O6Si2Ti (I4/mmm, #139) | DFT-PBEsol | heat of formation: -2.11 eV/atom
HfN3TiV (P-3m1, #164), P-3m1 order with 0% unlike pairs | DFT-PBE (remark: doubtful: it includes the strain energy of another functional's geometry) | heat of formation: -1.64 eV/atom
AlB5Sb6 (P-62m, #189) | SevenNet-0 (machine-learned potential) (remark: doubtful: it includes the strain energy of another functional's geometry) | heat of formation: 0.77 eV/atom
Co4InGa (P-6m2) | DFT (LDA) | heat of formation: 0.15 eV/atom